formula & space group & case & method & remark & result \\
\hline
LiNbO$_{3}$ & No. 62 & - & MS2 & doubtful: it includes the strain energy of another functional's geometry & energy relative to the R3c structure 75.93 meV/atom \\
CaSnO$_{2}$ & - & 2D slab, -0.8% biaxial strain in its plane & HSE06@PBE & - & calculated band gap 2.64 eV \\